DFT results

crystal	symmetry	case	method	remark	calculated direct band gap [eV]	experimental value
NaSmP2S6	P21/c	using the r²SCAN-relaxed structure	r2SCAN0	4f levels left out	4.84	-
cotunnite-type barium bromide	-	using the r2SCAN-rVV10 relaxed structure	an optimally tuned hybrid with spin-orbit coupling	-	6.69	-
CaSiN2	Pbca	on the r2SCAN structure	mBJ	-	4.71	optical gap 4.16 eV (orthorhombic, approximate value, diffuse reflection spectrum)
body-centered cubic silver phosphate	-	using the r²SCAN-relaxed structure	HSE06 with spin-orbit coupling	-	1.88	-
cubic cesium lead chloride	Pm-3m	using the r2SCAN-rVV10 relaxed structure	PBEsol-1/2	-	3.66	-
CoGa2O4	Imma	on the r2SCAN+U structure	r2SCAN0	-	3.84	-
Pb2MnO4	P-421c	-	hybrid DFT (HSE06)	-	2.62	-
yellow-phase cesium lead iodide	-	-	r2SCAN0	-	4.19	-